Simulation summary

Task: estimate the r²SCAN+rVV10 result for chalcopyrite MgSiAs2 (I-42d).
Answer: ρ 3.63 g/cm3, energy relative to competing phases -22 meV atom⁻¹ and cohesive energy Ec 3.60 eV per atom

Task: estimate the r2SCAN result for Ga2AsS (P4/mmm, no. 123).
Answer: ρ 5.63 g/cm3, energy relative to competing phases 310 meV atom⁻¹, cohesive energy Ec 3.18 eV per atom and DOS(EF) 0.22 per eV per atom

Q: What does r2SCAN give for LaIr2Al9 (I4_1/amd, no. 141)?
A: The ρ is 6.36 g/cm3, the energy relative to competing phases is 20 meV atom⁻¹, the cohesive energy Ec is 4.86 eV per atom and the DOS(EF) is 0.37 per eV per atom.

Task: estimate the r2SCAN result for ScNiAsO (P4/nmm).
Answer: ρ 5.81 g/cm3, energy relative to competing phases 149 meV atom⁻¹, cohesive energy Ec 5.45 eV per atom and DOS(EF) 0.51 per eV per atom

Task: estimate the r2SCAN result for CaAl3 (P6_3/mmc, no. 194).
Answer: ρ 2.39 g/cm3, energy relative to competing phases 73 meV atom⁻¹, cohesive energy Ec 3.41 eV per atom and DOS(EF) 0.50 per eV per atom

Task: estimate the r2SCAN result for Sc3Zr2C2N2 (R-3m, no. 166) (without spin polarization).
Answer: ρ 4.89 g/cm3, cohesive energy Ec 6.69 eV per atom and DOS(EF) 0.254 per eV per atom

Task: estimate the r2SCAN result for Pt32N (P-43m, no. 215) (without spin polarization).
Answer: ρ 20.76 g/cm3, cohesive energy Ec 5.60 eV per atom and DOS(EF) 1.546 per eV per atom

Task: estimate the r2SCAN result for Heusler Co2NbAl (Fm-3m, no. 225).
Answer: ρ 7.56 g/cm3, energy relative to competing phases -123 meV atom⁻¹, cohesive energy Ec 5.31 eV per atom and DOS(EF) 0.20 per eV per atom

Q: What does r2SCAN give for Y4ZrN5 (Immm, no. 71)?
A: The ρ is 6.13 g/cm3, the energy relative to competing phases is 14 meV atom⁻¹, the cohesive energy Ec is 6.57 eV per atom and the DOS(EF) is 0.15 per eV per atom.

Q: What does r²SCAN+rVV10 give for Ti2Zn2In (Cmmm, no. 65)?
A: The ρ is 6.95 g/cm3, the energy relative to competing phases is 39 meV atom⁻¹, the cohesive energy Ec is 3.42 eV per atom and the DOS(EF) is 0.55 per eV per atom.

Q: What does r²SCAN+rVV10 give for Ag8PbCd3Si4Te8Se8 (C2, no. 5)?
A: The ρ is 5.86 g/cm3, the energy relative to competing phases is 78 meV atom⁻¹ and the cohesive energy Ec is 3.19 eV per atom.

Task: estimate the HSE06+D3 result for Pd8SiSe15O40 (P1, no. 1).
Answer: ρ 4.91 g/cm3

Q: What does r2SCAN give for MgPt2Si (Cmcm)?
A: The ρ is 11.93 g/cm3, the energy relative to competing phases is 13 meV atom⁻¹, the cohesive energy Ec is 5.26 eV per atom and the DOS(EF) is 0.22 per eV per atom.

Q: What does r²SCAN+rVV10 give for wurtzite-stannite Cu2CdGeS4 (Pmn2_1, no. 31)?
A: The ρ is 4.68 g/cm3, the energy relative to competing phases is -4 meV atom⁻¹ and the cohesive energy Ec is 3.76 eV per atom.
As measured, it has a density of 4.6 g/cm³ (orthorhombic, calculated from X-ray cell).

Q: What does r2SCAN give for PuAu3 (Cmcm, no. 63)?
A: The ρ is 16.36 g/cm3, the energy relative to competing phases is 13 meV atom⁻¹, the cohesive energy Ec is 3.91 eV per atom and the DOS(EF) is 0.62 per eV per atom.

Task: estimate the r²SCAN+rVV10 result for SiAs4S8 (F-43m).
Answer: ρ 3.42 g/cm3, energy relative to competing phases 80 meV atom⁻¹ and cohesive energy Ec 3.43 eV per atom

Task: estimate the r2SCAN result for Ti8CN7 (Fm-3m).
Answer: ρ 5.36 g/cm3, energy relative to competing phases 1 meV atom⁻¹, cohesive energy Ec 6.75 eV per atom and DOS(EF) 0.38 per eV per atom

Task: estimate the r2SCAN result for Mg15Hf48CrN16 (Fmm2, no. 42).
Answer: ρ 10.81 g/cm3, energy relative to competing phases 101 meV atom⁻¹, cohesive energy Ec 5.88 eV per atom and DOS(EF) 0.52 per eV per atom

Q: What does r2SCAN give for Li2PtGe2 (Immm)?
A: The ρ is 6.85 g/cm3, the energy relative to competing phases is 69 meV atom⁻¹, the cohesive energy Ec is 3.79 eV per atom and the DOS(EF) is 0.23 per eV per atom.

Q: What does r2SCAN give for SrAuIn (Pnma, no. 62)?
A: The ρ is 8.41 g/cm3, the energy relative to competing phases is -30 meV atom⁻¹, the cohesive energy Ec is 3.28 eV per atom and the DOS(EF) is 0.40 per eV per atom.

Q: What does rev-vdW-DF2 give for DyBiSe3 (R3m, no. 160)?
A: The ρ is 7.10 g/cm3 and the energy relative to competing phases is 43 meV atom⁻¹.

Task: estimate the r2SCAN result for MgZr3O (Cmcm).
Answer: ρ 5.63 g/cm3, energy relative to competing phases 85 meV atom⁻¹, cohesive energy Ec 5.46 eV per atom and DOS(EF) 0.56 per eV per atom

Task: estimate the r²SCAN+rVV10 result for RbNpO3 (Pm-3m, no. 221).
Answer: ρ 7.76 g/cm3, energy relative to competing phases 48 meV atom⁻¹ and cohesive energy Ec 5.84 eV per atom

Task: estimate the r²SCAN+U result for Sr7Cu8FeO16 (Fmm2, no. 42).
Answer: ρ 5.72 g/cm3 and energy relative to competing phases 80 meV atom⁻¹

Task: estimate the r2SCAN result for Sc3O4Br (Cmcm, no. 63).
Answer: ρ 4.11 g/cm3, energy relative to competing phases 28 meV atom⁻¹ and cohesive energy Ec 6.63 eV per atom

Q: What does r2SCAN give for SrCdSi2P4 (I-4, no. 82)?
A: The ρ is 3.58 g/cm3, the energy relative to competing phases is 96 meV atom⁻¹ and the cohesive energy Ec is 3.69 eV per atom.

Q: What does r2SCAN give for CoGa4Al (I4/mcm, no. 140)?
A: The ρ is 6.59 g/cm3, the energy relative to competing phases is 39 meV atom⁻¹, the cohesive energy Ec is 3.42 eV per atom and the DOS(EF) is 0.39 per eV per atom.

Task: estimate the r²SCAN+D4 result for YSbSe3 (P2_1/m, no. 11).
Answer: ρ 5.19 g/cm3 and energy relative to competing phases 31 meV atom⁻¹

Task: estimate the r2SCAN result for LuBiO4 (P2/c, no. 13).
Answer: ρ 9.82 g/cm3, energy relative to competing phases -19 meV atom⁻¹ and cohesive energy Ec 5.18 eV per atom

Q: What does r²SCAN+rVV10 give for AgIn36Te17Se18 (Cm, no. 8)?
A: The ρ is 5.66 g/cm3, the energy relative to competing phases is 42 meV atom⁻¹, the cohesive energy Ec is 3.13 eV per atom and the DOS(EF) is 0.10 per eV per atom.

Task: estimate the r2SCAN result for Hf4AlC2 (Cmcm, no. 63).
Answer: ρ 11.38 g/cm3, energy relative to competing phases 69 meV atom⁻¹, cohesive energy Ec 7.06 eV per atom and DOS(EF) 0.39 per eV per atom

Task: estimate the r2SCAN result for antifluorite Na2O (without spin polarization).
Answer: ρ 2.48 g/cm3 and cohesive energy Ec 3.02 eV per atom
Measurements on Na2O (Fm-3m) find a cohesive energy of 210.3 kcal/mol (experimental atomization energy per formula unit). Measurements on Na2O (fluorite, Fm-3m) find a density of 2.39 g/cm³ (X-ray).